* Mg2ZrGeO6 (R3): PBE effective mass of electrons 0.53 mₑ
* MnPtAgGe (F-43m), on the lattice of MnCoAgGe: PBEsol density of states N(E) averaged over approximately EF ± 0.2 eV 0.372 states/eV per atom, mean Fermi speed 5.278 10⁵ m/s, spin polarization near EF 17.25 %, maximum site-projected spin moment 3.496 μ_B
* ordered Ga1.5Al0.5O3 (Cm), -2% uniaxial strain along [010]: LDA effective mass of electrons 0.28 mₑ
* FeCo (P-6m2): vdW-DF-C09 theoretical band gap 0.0 eV [experiment: FeCo (phase not stated): band gap 0 eV (metallic, no gap)]
* LiOsCa2O6 (Fm-3m), at 12 GPa: PET-OMAD-S (machine-learned potential) cell volume per atom 10 Å³/atom
* CsRbTeI6 (F-43m), +3% uniaxial strain along [001]: LDA (remark: doubtful) harmonic average of the effective mass of holes over crystal directions 0.663 mₑ
* SnGeSeTe, sheet, +2% uniaxial strain along a shortest lattice vector: rev-vdW-DF2 (remark: doubtful) VBM depth below vacuum 5.0 eV
* ordered In0.5Ga1.5O3 (Cm), at 6 GPa: HSE06@PBE theoretical band gap 3.6 eV [experiment: In0.5Ga1.5O3 (alloy): band gap 4.55 eV (film)]
* CdZn2Sc2O6 (R3m): r2SCAN theoretical lowest direct bandgap 1.875 eV
* ordered Ge0.2Si0.8C (Cm): PET-OMat-S (machine-learned potential) ΔHf 0.3 eV/atom
* ordered In0.75Al0.25As (Pm): LAK harmonic average of the effective mass of holes over crystal directions 0.141 mₑ
* ordered Ga0.75Al0.25N (P-43m), +1.6% biaxial strain in the (001) plane: PBEsol ΔE vs. the undeformed cell 4.366 meV per atom, direction-averaged in-plane stress σip (positive for tension) 3.937 GPa
* ZrGeO4 (zirconium orthogermanate) (P-421m): PBEsol static relative permittivity 42
* ordered WS0.75Se1.25 (P3m1), -3% biaxial strain in the (0001) plane: GFN1-xTB (tight binding) theoretical band gap 1.1 eV
* ordered NiAs0.5Sb0.5 (P-6m2), at 2 GPa: PBE lowest zone-center optical phonon frequency (negative if imaginary) 119.1 cm-1
* Zn3S2Se (P3m1), at 3 GPa: GW (G₀W₀@PBEsol) theoretical lowest direct bandgap 2.740 eV